Computed values

DD-r2SCANH run on Na3MgH5 (P4/mbm) finished: excess of the least direct gap over the band gap by DD-r2SCANH = 0.29 eV
r²SCAN run on CaPd6Bi (P4/mmm) finished: density = 10.74 g/cm³, energy above competing phases = 31 meV/atom, cohesive energy = 4.01 eV/atom, states at Fermi level = 0.46 per eV per atom
PBE run on Li-La-Sn compound LiLaSn (F-43m) finished: energy of formation = -0.48 eV/atom
r²SCAN run on sodium copper sulfide NaCu5S3 (P6322) finished: energy of formation = -0.45 eV/atom
PBE run on copper Σ5(210) tilt boundary with yttrium as a segregated impurity finished: work of separation = 2.45 J/m², segregation energy = -1.58 eV per solute, segregation energy of the least bound solute = -1.58 eV, boundary expansion = 1.13 Å
r²SCAN run on LaClF2 (Cmcm) finished: net moment = 0.00 μB/atom
r²SCAN run on Ni-Cu-Zn compound NiCu3Zn (Cmmm) finished: energy of formation = -0.08 eV/atom
r²SCAN run on yttrium zirconium fluoride YZrF7 (P21) finished: volume = 15.5 Å³/atom
r2SCAN+rVV10 run on cesium platinum fluoride Cs2PtF4 (P4/mmm) finished: density = 5.39 g/cm³, energy above competing phases = 67 meV/atom, cohesive energy = 3.94 eV/atom
r²SCAN run on Mg-Ag compound Mg2Ag (I4/mmm) finished: net moment = 0.00 μB/atom
r²SCAN run on actinium gold silicide Ac3Au2Si2 (Immm) finished: surface energy of the lowest termination of the easiest face = 0.48 J/m², work function of the lowest termination of the easiest face = 2.28 eV
r2SCAN+rVV10 run on mercury cadmium fluoride HgCd2F6 (Immm) (remark: or more) finished: hole mass in the heaviest direction = 50 mₑ
r²SCAN run on potassium actinium telluride KAc2Te3 (P-3m1) finished: calculated band gap = 0.00 eV
band alignment in DD-RSH-CAM (as a correction to r2SCAN+rVV10) run on calcium mercury bromide Ca2HgBr6 (R-3), (0001) surface plane, against: CdTe finished: barrier for electrons from CdTe by DD-RSH-CAM = -0.04 eV, barrier for holes from CdTe by DD-RSH-CAM = 2.94 eV, limiting barrier from CdTe by DD-RSH-CAM = -0.04 eV
r2SCAN+rVV10 run on Li2CdSiS4 (I-42m), neutral Cd vacancy finished: change of the net moment by a vacancy = 0.00 μB
r²SCAN run on Y-Ni-Pd-Tl compound Y3Ni2PdTl3 (P-6) finished: energy of formation = -0.50 eV/atom
HSE06 run on calcium chloride hydroxide (P63mc) finished: calculated least direct gap = 6.98 eV
r2SCAN+rVV10 run on RhTeI (P3m1) finished: net moment = 0.00 μB/atom
HSE06 run on Cs3Sb2Br9 (P-3m1) finished: calculated least direct gap = 2.38 eV; vs lab value: optical gap 2.3 eV (trigonal)
r²SCAN run on L12 Pt3Sn (Pm-3m) finished: calculated band gap = 0.00 eV
r²SCAN run on Sr-La-Al compound SrLaAl6 (P4/nmm) finished: density = 3.51 g/cm³, energy above competing phases = 43 meV/atom, cohesive energy = 3.74 eV/atom, states at Fermi level = 0.33 per eV per atom
r2SCAN run on crystal of CdTe grown at anion share 0.2 and a temperature of 800 °C, with phosphorus doping of 10^19.5 per cm³ (remark: in holes, at the solubility limit) finished: log10 of the doping limit per cm³ = 19.59
r²SCAN run on Li2MgIr (F-43m) finished: energy of formation = -0.14 eV/atom
r2SCAN+rVV10 run on strontium zirconium titanium oxide Sr5ZrTi4O15 (R-3m) finished: energy of formation = -3.54 eV/atom